DFT results

When Al2GaIn3As6 (Cm) (under biaxial strain of +2.4% in the (001) plane) is calculated with r²SCAN, the hole conductivity effective mass (directional harmonic mean) is 0.124 mₑ, the median optical transition energy is 3.974 eV, the energy relative to the unstrained structure is 10.18 meV atom⁻¹ and the mean in-plane stress σ∥ (positive = tensile) is 2.627 GPa.
We ran r²SCAN on lead(II) carbonate (PbCO3) (Pmmn) (remark: doubtful) and found that its hole conductivity effective mass (directional harmonic mean) is 2.788 mₑ.